Simulation summary

According to MACE-MPA-0 (machine-learned potential), orthorhombic TiV$_{2}$NbO$_{8}$ (Cmmm) (remark: without LO-TO splitting) has a highest Γ-point phonon frequency of 674 cm⁻¹.
According to optB88-vdW, monoclinic TiSnSe$_{4}$ (P2/m) (using the ZrSnSe$_{4}$ cell parameters) has a total density of states (TDOS) at E$_{F}$ of 0.334 states/eV per atom.
According to CHGNet 0.3.0 (machine-learned potential), trigonal BAlAsSb (P3m1) (P = 4 GPa) has an average volume per atom of 19.7 Å³/atom.
According to DFT-PBEsol, Ga6P2AsSb3 (Pmm2) has a bulk elastic modulus of 63 GPa.
According to DFT (LDA), trigonal TaReSe$_{3}$Te (P3m1) has a theoretical bandgap energy of 0.00 eV.
At the DFT-PBEsol level, monoclinic ZrWMo$_{2}$N$_{4}$ (P2/m) (ε$_{biax}$ = +1% in the (010) plane) shows a longest N bond length in the first coordination shell of 2.270 Å and a strain along the (010) plane normal of -0.754 %.
According to HSE03, K2NaAlF6 (Fm-3m) has a theoretical bandgap energy of 9.10 eV.
According to DFT (LDA), an isolated sheet of SnWS$_{2}$Se$_{2}$ (remark: doubtful) has a DOS within ~0.2 eV of E$_{F}$ of 0.313 states/eV per atom.